Simulation summary

| Compound | Theory | Remark | Result |
|---|---|---|---|
| Zn(0001) (P6_3/mmc)/KLaTe2(0001) (R-3m) | r2SCAN+rVV10 | this method failed a lab check: work of separation | work of interfacial separation 0.267 J/m² |
| GeTe(11-20) (R3m)/Ca2PI(10-14) (R-3m) | r2SCAN+rVV10 | - | work of interfacial separation 0.615 J/m²; shortest nearest-neighbour distance across the interface 2.48 Å; potential step due to the interface dipole 0.950 eV |